α-Al₂O₃ in #167, Sc-for-Al substitution, charge +1, spin 1/2, about C1 symmetry, nucleus: O with 3 Al at 1.86 to 2.01 Å, with the most spin | HSE06 | isotropic ¹⁷O hyperfine coupling a -46.9 MHz | axial ¹⁷O hyperfine coupling b (A∥ = a + 2b) -96.9 MHz | quadrupole coupling eQVzz/h of ¹⁷O -10.5 MHz | field-gradient asymmetry η 0.25 | net spin on the atom (in its Voronoi cell) 0.607 electrons | net s spin on the atom (in its PAW sphere) 0.010 electrons
monoclinic HfO₂ in #14, complex formed by a Sr-for-Hf substitution and a vacant O site, charge -1, spin 1/2, on the O site with 3 Hf at a mean 2.08 Å, about C1 symmetry, nucleus: O with 3 Hf at 2.05 to 2.16 Å, 3.72 Å from the atom with the most spin | r2SCAN on HSE06 geometries (remark: in a test radical the isotropic part was over 25% off the all-electron value) | isotropic ¹⁷O hyperfine coupling a -11.6 MHz | axial ¹⁷O hyperfine coupling b (A∥ = a + 2b) -1.92 MHz